At the r2SCAN on r2SCAN+rVV10 geometries level, a vacuum-separated ZrO2 (010) slab containing 6 cation planes and constructed from the antipolar orthorhombic structure (space group Pbca) (indexing cell 10.1 Å × 5.3 Å × 5.1 Å, O-to-NH substitution density of 2 per 51 Å² per side) (remark: not checked against measurements) shows a surface energy per unit area (mean of both faces, relative to the crystal and free NH3 and H2O at 0 K) of 2.40 J m-2, a relative energy (references: monoclinic P21/c bulk, free NH3 and free H2O, 0 K) of 680.1 meV per cation, an energy of the parent bulk crystal relative to the bulk monoclinic (P21/c) phase of 39.8 meV per cation and a substitution energy relative to the clean slab, per O replaced by NH, with NH3 as reactant and H2O as by-product (negative if exothermic) of 1.093 eV. At the LDA on r2SCAN+rVV10 geometries level, a freestanding HfO2 membrane with (011) faces and 12 cation layers, derived from the monoclinic P21/c polymorph (clean surface) (remark: not checked against measurements) shows a surface energy per unit area (mean of both faces) of 1.83 J m-2, an energy above the bulk monoclinic (P21/c) polymorph of 355.5 meV per cation and an abs(E_vac(top face) − E_vac(bottom face)) of 0.00 eV. At the r2SCAN+rVV10 level, a freestanding Hf0.5Zr0.5O2 membrane with (110) faces and 12 cation layers, derived from the monoclinic P21/c polymorph (bare, with alternating planes of hafnium and zirconium) (remark: not checked against measurements) shows a surface energy per unit area (mean of both faces) of 1.81 J m-2, an energy above the bulk monoclinic (P21/c) polymorph of 359.6 meV per cation, an energy of the parent bulk crystal relative to the bulk monoclinic (P21/c) phase of 0.4 meV per cation and an abs(E_vac(top face) − E_vac(bottom face)) of 0.11 eV. According to r2SCAN+rVV10, a freestanding GaN thin film with (11-20) orientation and 16 cation layers derived from the wurtzite structure (P63mc) (clean surface) (remark: not checked against measurements) has a surface energy per unit area (mean of both faces) of 2.19 J m-2, a formation energy E_f with respect to bulk wurtzite (P63mc) of 244.7 meV per cation and an abs(E_vac(top face) − E_vac(bottom face)) of 0.01 eV.